Simulation summary

ordered Ba2SbI0.5Cl0.5 (#166) was studied in r²SCAN+rVV10, where its calculated Kane parameter Ep for the transition across the lowest direct bandgap equals 0.62 eV.
SrHgS2 (#166) was studied in r2SCAN meta-GGA, where its calculated Kane parameter Ep for the transition across the lowest direct bandgap equals 1.43 eV.
Sr2SbBr (#166) was studied in r2SCAN meta-GGA, where its calculated Kane parameter Ep for the transition across the lowest direct bandgap equals 1.62 eV and its calculated energy of the absorption threshold above the fundamental gap equals 0.14 eV.
Within r²SCAN+rVV10, Cs2PdS2 (#71) is found to have a calculated Kane parameter Ep for the transition across the lowest direct bandgap of 0.00 eV.
InGa2Se3 (#63) was studied in r²SCAN+rVV10, where its calculated Kane parameter Ep for the transition across the lowest direct bandgap equals 2.89 eV.
Within r2SCAN meta-GGA, β-GaS (P63/mmc) is found to have a calculated Kane parameter Ep for the transition across the lowest direct bandgap of 2.91 eV and a calculated energy of the absorption threshold above the fundamental gap of 0.52 eV.
Within r2SCAN meta-GGA, BaSbO3Se (#148) is found to have a calculated Kane parameter Ep for the transition across the lowest direct bandgap of 0.34 eV.
Within r2SCAN meta-GGA, Na2HfF6 (P-31m) (gap: HSE06, wavelength: 589, thickness: 500) is found to have a calculated Kane parameter Ep for the transition across the lowest direct bandgap of 1.91 eV.